Computed values

Q: What does r2SCAN+rVV10 on rev-vdW-DF2 geometries give for an ordered monolayer of the amine C10H6F17N (R-NH2 → RNH2*, R = 1H,1H,2H,2H-perfluorodecyl) on bare (0001) surface of θ-TaN ending in an Ta layer (1-molecule cell, 3.36 molecules/nm²) (remark: not checked against measurements; the uncoated surface has a lower, rebuilt form)?
A: The average reaction energy per adsorbate (uncoated surface and gas as reference, negative = favourable) is -2.16 eV.

Task: estimate the rev-vdW-DF2 result for an ordered monolayer of the carboxylic acid C12H25NO2 (R-COOH → RCOO* + H*, R = 11-aminoundecyl, H* on a surface anion) on pristine (10-10) face of GaN (2-molecule cell, 2.43 molecules/nm²) (remark: not checked against measurements).
Answer: average reaction energy per adsorbate (uncoated surface and gas as reference, negative = favourable) -4.24 eV and areal reaction energy ΔE/A (uncoated surface and gas as reference, ΔE < 0 favorable) -10.3 eV/nm²

Task: estimate the r2SCAN+rVV10 on rev-vdW-DF2 geometries result for an ordered monolayer of the alcohol C18H38O (R-OH → RO* + ½ H2, R = octadecyl) on (111) face of bare rhodium (1-molecule cell, 5.36 molecules/nm²) (remark: not checked against measurements).
Answer: average reaction energy per adsorbate (uncoated surface and gas as reference, negative = favourable) -1.71 eV and surface work function prior to functionalisation 5.25 eV

Q: What does rev-vdW-DF2 give for an ordered monolayer of the thiol C8H18S (R-SH → RS* + H*, R = octyl, H* on a surface anion) on bare tetragonal SrTiO3(001), TiO2-ended (1-molecule cell, 3.3 molecules/nm²) (remark: not checked against measurements)?
A: The average reaction energy per adsorbate (uncoated surface and gas as reference, negative = favourable) is -1.60 eV and the areal reaction energy ΔE/A (uncoated surface and gas as reference, ΔE < 0 favorable) is -5.3 eV/nm².

Task: estimate the BEEF-vdW on rev-vdW-DF2 geometries result for an ordered monolayer of the phosphonic acid C10H6F17O3P (R-PO(OH)2 → RPO3H* + ½ H2, R = 1H,1H,2H,2H-perfluorodecyl) on bare Ni(111) (2.4 molecules per nm², 1 per cell) (remark: not checked against measurements).
Answer: average reaction energy per adsorbate (uncoated surface and gas as reference, negative = favourable) -1.82 eV and surface work function prior to functionalisation 5.28 eV

Task: estimate the optB88-vdW on rev-vdW-DF2 geometries result for an ordered monolayer of the phosphonic acid C11H25O4P (R-PO(OH)2 → RPO3H* + H*, R = 11-hydroxyundecyl, H* on a surface anion) on bare ZnO(10-10) in the wurtzite structure (2-molecule cell, 2.39 molecules/nm²) (remark: not checked against measurements; protons moved, so the layer isn't quite the equation's product).
Answer: average reaction energy per adsorbate (uncoated surface and gas as reference, negative = favourable) -4.48 eV

Task: estimate the optB88-vdW on rev-vdW-DF2 geometries result for an ordered monolayer of the alcohol C8H18O (R-OH → RO* + ½ H2, R = octyl) on (111) face of bare gold (1-molecule cell, 4.58 molecules/nm²) (remark: not checked against measurements; without the herringbone reconstruction).
Answer: average reaction energy per adsorbate (uncoated surface and gas as reference, negative = favourable) -0.09 eV

Task: estimate the optB88-vdW on rev-vdW-DF2 geometries result for an ordered monolayer of the carboxylic acid C19H38O2 (R-COOH → RCOO* + H*, R = octadecyl, H* on a surface anion) on uncovered (0001) surface of the hexagonal phase of La2O3 (2-molecule cell, 4.99 molecules/nm²) (remark: not checked against measurements; includes a rearrangement of the surface).
Answer: average reaction energy per adsorbate (uncoated surface and gas as reference, negative = favourable) -3.59 eV